Simulation summary

compound & symmetry & system & method & remark & result \\
\hline
VN & P-6m2 & H migration by the interstitial mechanism & RPBE on rescaled r²SCAN geometries & not checked against measurements & migration barrier for 3D diffusion without ZPE correction 1.65 eV; Em for 3D diffusion (incl. r2SCAN ZPE) 1.67 eV \\
Ta & Im-3m & Te on Ta's site at the top of the slip by 1/2[1-11] on (110) & PBEsol on r²SCAN geometries & not checked against measurements & segregation energy at the site closest to the fault plane (negative = bound) -0.322 eV \\
Mo & Im-3m & C migration by the interstitial mechanism, path: the lowest for long-range travel & GGA-PBEsol & this method missed its lab check & pressure derivative of the migration barrier, dE_m/dP 0.9 Å³; strain derivative of the migration barrier for biaxial strain in the (110) plane (tensile positive), minimum over orientations -62 meV/%; strain derivative of the migration barrier for biaxial strain in the (110) plane (tensile positive), maximum over orientations 72 meV/%; smallest signed change in migration barrier per unit tensile strain over all orientations, uniaxial stress along [100] -66 meV/%; upper limit over orientations of the slope of hopping barrier versus tensile strain, uniaxial loading along [100] 110 meV/% \\
F adsorbed on clean Ge(100)-p(2×2) with tilted dimers, 7.8 atoms/nm² & - & A = 1.28 nm² per surface cell & RPBE//r²SCAN+rVV10 & a rebuilt layer, which a real surface needn't reach; r2SCAN+rVV10 missed its lab check on level shifts & ΔV_vac relative to the unmodified surface, referenced to the bulk-like potential in the slab interior 1.90 eV \\
wet-etch step in which HF(aq) with HCl(aq) cleaves the Si-Si bond of Si(SiH₃)₂(OH)-SiH₃ (cluster model of Si) & - & 1 mol dm⁻³ preassociated etchant, 3 further water molecules treated explicitly, direct adduct-free route, not the lowest-lying one located & r²SCAN-D4/SMD//B3LYP-D4 & this method missed its lab check & effective activation Gibbs energy at 25 °C (maximum rise above the lowest preceding minimum, reactants included) 128.4 kJ/mol \\
polar orthorhombic (Pca21) HfO2 with Gd on 6.25% of the cation sites and compensating vacancies on 1.56% of the O sites & - & (111) film at +3% biaxial strain, one quasi-random Hf30Gd2O63 cell, single domain, axis 1 the long one and 3 along the polarization as counted from fluorite & r²SCAN & not checked against measurements; functionals disagree widely & e33 piezoelectric coefficient -3.13 C/m² \\
Si(111), with one CH3 on each top Si atom & - & band of the umbrella of CH3 bonded to Si (9 modes per cell), 1.2 nm² cell & r²SCAN+rVV10 & - & intensity-weighted band center in the harmonic approximation 1269 1/cm; harmonic band position after H → D exchange 982 1/cm \\
3-cation-layer unsupported (101) slab of anatase TiO₂ (space group I41/amd) & - & adsorbate-free & LDA on r²SCAN+rVV10 geometries & not checked against measurements & surface energy (mean of both faces) 0.76 J/m2; magnitude of the vacuum-level step across the film 0.00 eV \\
3-atom Rh cluster on TiN(111), with a full layer of O in the places of the next N, and H on one O in three & - & lowest-energy geometry found, no chemical reaction with the support & GGA-PBEsol & the same calculation in r2SCAN+rVV10 missed its lab check; rests on an intact structure that is metastable against reacting with the surface; an idealized termination & energy gain per atom on clustering of isolated adatoms (positive if clustering is favourable) 0.82 eV; energy cost of splitting off one atom as an isolated adatom 1.68 eV; ΔE per atom relative to bulk metal 3.35 eV; mean adsorption energy per atom relative to free atoms (positive = exothermic) 3.33 eV \\
NaGe6As6 & C2/m & r2SCAN structure, axes b < c < a & LAK & - & average Fermi velocity 4.47 ×10⁵ m/s \\
Cu₂O(100) surface bearing 5.6 bridging OH groups per nm², representing the native oxide of copper & - & MoCl5 adsorbed on a full inhibitor layer of acetylacetone (enol) (bound by Hacac + OH* → C5H7O2* + H2O; 2.8 per nm²), less one molecule per cell,, 10 Pa gas pressure, 1.43 nm² cell & transition-state theory on HSE06-D3(BJ)//r²SCAN+rVV10 & not checked against measurements; with estimated vibrations & lg θeq for molecular adsorption at 400 °C, with no reactions considered 0.0 \\
the gas-phase reaction SnH3Br → SnH2 + HBr & - & - & r²SCAN-D4//PBE0-D3(BJ) & not checked against measurements & ΔrH(298 K) 185.4 kJ/mol \\
gaseous TiCl2(OH)2 & - & name: dichlorodihydroxotitanium & r²SCAN-D4//ωB97X-D3(BJ) & not checked against measurements & first vertical ionization energy 10.75 eV; AIE 10.38 eV; vertical electron affinity 0.74 eV; adiabatic electron affinity (AEA) 1.44 eV; vertical photodetachment energy of the anion 1.97 eV \\
solid ruthenium formation via RuCl₄(g) + 2/3 Al(CH₃)₃(g) → Ru(s) + 2/3 AlCl₃(g) + 2 CH₃Cl(g) & - & - & RPBE//rev-vdW-DF2 & this method missed its lab check, putting depositions too far uphill & ΔE_elec of reaction -3.18 eV; Gibbs reaction energy at 200 °C, all gases at 1 bar each -3.52 eV; Gibbs reaction energy at 300 °C, all gases at 1 bar each -3.60 eV; Gibbs reaction energy at 400 °C, all gases at 1 bar each -3.67 eV \\
clean Cu(111) surface & - & C atom (bonded to H, 2 C and Ru; one of 4 alike) of intact adsorbed tricarbonyl(1,3-cyclohexadiene)ruthenium, areal coverage of 1.14 per square nanometer & r²SCAN on r²SCAN+rVV10 geometries & at best metastable, as a reacted form is lower & Q_Bader of C (ground state) -0.10 e; difference between the highest and lowest initial-state C 1s shifts of like atoms 0.30 eV \\
near-interface O vacancy in Al₂O₃/4H-SiC(0001) & - & 0.8 Å into the amorphous Al2O3 from interface 1, the Si face, (0001), of 4H-SiC against Al2O3, at a site bonded to 1 Al + 1 Si & HSE & one site in one model; a metastable level; includes a wider rearrangement of the stack; this method missed its lab check & E(+1/0) − EV in terms of the 4H-SiC valence band edge 1.04 eV; thermodynamic charge-transition level ε(+1/0) below the conduction-band minimum of 4H-SiC 2.09 eV; thermodynamic transition level ε(+1/0) relative to the valence band maximum of amorphous Al₂O₃ 2.74 eV; CTL (+1/0) depth below the a-Al₂O₃ CBM 2.70 eV \\
low-density SiO₂ glass & - & one Xe atom, energetically preferred site in one glass model, centered 3.75 Å from the nearest atom of the unperturbed network, closest approach Xe–O at 3.76 Å, guest at rest & r²SCAN+rVV10 & the glass is a bond-switching model & rigid-host harmonic ω_max of the guest 30 1/cm; 2nd largest harmonic wavenumber of the guest species with the host immobilized 20 1/cm; 3rd highest harmonic frequency of the guest (host atoms fixed) 10 1/cm \\
interstitial H in amorphous In-Zn oxide (In:Zn = 5:1) & - & charge +1, as a hydroxyl whose O is bonded to In at 2.24 Å, In at 2.27 Å, In at 2.33 Å, with the next O 1.65 Å from H & r²SCAN & a learned potential made the glass; this method's wavenumbers just missed their lab check & O-H stretching frequency in the harmonic approximation 2870 1/cm; d_O-H 1.007 Å; Bader charge of H 0.59 e \\
elementary step NHNH* + * → NHN* + H* on Rh(211) & - & - & rev-vdW-DF2 & not checked against measurements & reaction energy for separately adsorbed reactants and products -0.27 eV \\
rock salt Al0.67Sc0.33N with Gd on 12.5% of the cation sites & - & stress-free, one quasi-random Al26Sc16Gd6N48 cell & HSE06 on r²SCAN+rVV10 geometries & this method missed its lab check; 4f levels left out & calculated band-gap energy (counting any defect levels) 1.94 eV \\
a-In–Ga–Zn–O with cation ratio In:Ga:Zn = 1:1:2 & - & Zn atom (neighbours O at 2.04, 2.09, 2.11, 2.12 and 2.17 Å; H at 1.75 Å; nearest metal In at 3.00 Å; 1.75 Å from the defect) at interstitial H (charge 0; as H on metal; nearest metals Zn at 1.7 Å, Zn at 2.3 Å, In at 2.7 Å, Ga at 2.7 Å and Zn at 3.0 Å) & r²SCAN & a learned potential made the glass; the isotropic part lacks core polarization; this form is never the stable one in HSE06 & ⁶⁷Zn isotropic hyperfine parameter A_iso -34.4 MHz; principal value of A(⁶⁷Zn) with the smallest magnitude -15.8 MHz; ⁶⁷Zn hyperfine principal value (intermediate in magnitude) -39.9 MHz; principal ⁶⁷Zn hyperfine coupling constant of largest magnitude -47.6 MHz \\
vanadium substituent on the W sublattice of unsupported monolayer 2H-WSe₂ & - & - & r²SCAN+rVV10 & - & stable defect charge q (EF = midgap) -1 e \\
interstitial Ru atom in amorphous hydrogenated silicon carbonitride, a-SiCN:H, containing 39 at.% H & - & midgap Fermi level & r²SCAN+rVV10 on r²SCAN geometries & not checked against measurements; the glass is a bond-switching model & ground-state charge state 0.00 e \\
FeB-type HfSi & Pnma & - & RPBE & not checked against measurements & λ 0.153; transport electron-phonon coupling constant λtr along a 0.152; transport electron-phonon coupling constant λtr along b 0.155; λtr,c 0.147; ω_log 19.4 meV \\